DFT results

At the r2SCAN+rVV10 level, a two-dimensional crystal of monoclinic Ga$_{5}$InSe$_{5}$Te in Cm (2 ML) (remark: doubtful) shows an ionisation energy of 5.56 eV.
At the PBEsol level, the (100) surface of Zn5SeTe4 in I-4m2 (6.4 Å film) shows an ionisation energy of 5.21 eV.
At the HISS level, tetragonal Br$_{2}$Cl$_{4}$Rb$_{2}$Ti (100) in I4/mmm (10.7 Å slab) shows an ionisation energy of 8.03 eV.
At the PBEsol level, monoclinic HgK$_{2}$Te$_{2}$ (010) in C2/m (10.6 Å slab) shows an ionisation energy of 4.66 eV.
At the HSEsol level, a two-dimensional crystal of monoclinic AgCrFO$_{3}$ in C2/m (2 ML) shows an ionisation energy of 8.83 eV.
At the TASK level, orthorhombic I$_{5}$KNa$_{4}$ (100) in Immm (4.6 Å slab) shows an ionisation energy of 6.11 eV.
At the LDA level, a two-dimensional crystal of trigonal H$_{6}$Li$_{2}$O$_{6}$Pt in P-3 (1 ML) shows an ionisation energy of 4.84 eV.
According to r2SCAN+rVV10, trigonal Ag$_{2}$As$_{2}$CaSr (11-20) in P-3m1 (6.7 Å slab) has an ionisation energy of 4.12 eV.
According to LDA, a (110)-oriented surface of Rb2LiAlH6 in Fm-3m (5.6 Å thick film) has an ionisation energy of 3.95 eV.
At the HSE06 level, monoclinic CuGeO$_{3}$ (010) in P2$_{1}$/c (10.1 Å slab) shows an ionisation energy of 8.07 eV.
According to LDA, tetragonal AgSe$_{2}$Y (100) in P-42$_{1}$m (16.6 Å slab) has an ionisation energy of 6.02 eV.
At the r2SCAN+D3(BJ)+SOC level, a two-dimensional crystal of monoclinic Se$_{2}$Te in C2 (5 ML) shows an ionisation energy of 5.12 eV.
At the HSE06 level, a two-dimensional crystal of AsClTe (remark: doubtful) shows an ionisation energy of 5.78 eV.
At the r2SCAN-L level, trigonal GeO$_{6}$SiSn (11-20) in P312 (7.2 Å slab) (remark: doubtful: the cells may differ in a second way, such as a distortion that only some of them made, so their differences needn't come from the stated change) shows an ionisation energy of 7.58 eV.
At the optB88-vdW level, the (010) surface of Mn2ZrWO8 in Cmmm (10.5 Å film) (remark: not the ground state) shows an ionisation energy of 5.92 eV.
According to HSE06+D3, a two-dimensional crystal of orthorhombic GeSSe in Pmm2 (3 ML) (remark: doubtful) has an ionisation energy of 4.45 eV.
According to rVV10, hexagonal KPZn (11-20) in P6$_{3}$/mmc (4.0 Å slab) has an ionisation energy of 3.28 eV.
At the MVS level, a sheet of HfZrSe2Te2 in Pm (4 layers) shows an ionisation energy of 5.36 eV.
At the BEEF-vdW level, monoclinic Ba$_{4}$I$_{4}$Te (110) in C2/m (9.2 Å slab) shows an ionisation energy of 2.92 eV.
According to MGGAC, a two-dimensional crystal of rhombohedral Cl$_{6}$Cu$_{2}$Sn in R-3 (1 ML) (remark: doubtful: the run may have ended in a false, metastable or unconverged electronic or spin state) has an ionisation energy of 5.97 eV.
At the r2SCAN+D4 level, β-O$_{3}$Te (10-10) (5.7 Å slab) shows an ionisation energy of 8.90 eV.
At the WC level, tetragonal AgLuTe$_{2}$ (100) in P-42$_{1}$m (3.4 Å slab) shows an ionisation energy of 4.96 eV.
At the PBEsol level, a two-dimensional crystal of Mo$_{3}$Se$_{4}$Te$_{4}$W (remark: doubtful) shows an ionisation energy of 5.48 eV.
At the PBEsol level, tetragonal PbSr$_{3}$Te$_{4}$ (110) in P4/mmm (6.6 Å slab) shows an ionisation energy of 4.68 eV.